Simulation summary

formula, space group, case, theory, remark, surface energy [J m⁻²]
Ba3MgTl, Pmc21, (010) surface, r2SCAN+rVV10, -, 0.46
AgHg2InSe4, I-42m, (101) face, DFT-r2SCAN, perhaps lowered by a distortion, 0.23
Bi16O25, I-42m, (101) surface, DFT-r2SCAN, -, 0.26
sodium orthoplumbate, P-1, (101) face, r2SCAN+rVV10, -, 0.59
GdPd5, Cmmm, (111) face, DFT-r2SCAN, -, 1.52
AgZn2GaSe4, I-42m, (110) surface, r2SCAN+rVV10, -, 0.51
LiNi3Ga4, Im-3m, "(211) face, without spin polarization", DFT-r2SCAN, -, 1.00
HfBeB, P63/mmc, (11-24) face, DFT-r2SCAN, -, 3.03
V6CoPd, Pm-3, (210) face, DFT-r2SCAN, -, 2.74
D019 MoRh3, P63/mmc, (10-10) surface, DFT-r2SCAN, -, 2.59
HfPtZn, Pnma, (100) face, DFT-r2SCAN, -, 1.78
Ta5Ru6Rh, Immm, (011) surface, DFT-r2SCAN, -, 2.83
Fe2Co3Si, Cmmm, (110) surface, DFT-r2SCAN, -, 2.67
CeHf7O16, P-1, (-311) face, DFT-r2SCAN, -, 1.31
LaGeSe3, P21/c, (110) face, DFT-r2SCAN, -, 0.40
Mn3Fe3Ga2, P-4m2, (112) face, DFT-r2SCAN, -, 1.66